Computed values

Calculations on COS/(2×2)-O/Ir(111) with a quarter monolayer of fcc-site O (coverage 0.98 per nm², reacted: split into CO (on Ir) and S (on Ir), 1 S-C bond opened) with r2SCAN+rVV10 (remark: not checked against measurements; other products may be lower) yield a reactive adsorption energy from the gas (negative if exothermic) of -3.32 eV.
With PBEsol, we obtain for tetragonal Mo$_5$Si$_3$ (geometry optimized at the r²SCAN level) a product ρλ of resistivity and mean free path (constant mean free path, along a) of 15.1 ×10⁻¹⁶ Ω m², a product ρλ of resistivity and mean free path (constant mean free path, along c) of 16.7 ×10⁻¹⁶ Ω m² and a product ρλ of resistivity and mean free path (constant mean free path, from the conductivity's mean over directions) of 15.6 ×10⁻¹⁶ Ω m².
Calculations on In$_2$IrLi [Fm-3m, no. 225] with r2SCAN + Boltzmann transport (remark: this method missed its lab check) yield a phonon-limited resistivity at 295 K of 8.98 μΩ cm, a phonon-limited resistivity at 373 K of 11.5 μΩ cm and a phonon-limited resistivity at 673 K of 20.9 μΩ cm.
With HSE06 ΔSCF on r2SCAN+rVV10 geometries, we obtain for an N atom (bonded to 3 C and Ni; one of 2 alike) of gaseous bis(1-dimethylamino-2-methyl-2-propoxo)nickel (Ni(dmamp)2) (free molecule) (remark: its lab check passed, but lacked some of these elements) a core-level N 1s binding energy (from the vacuum level, calibrated to one measured line) of 405.47 eV and a core-level N 1s binding-energy shift (relative to N bonded to 3 H in gaseous NH3) of -0.05 eV.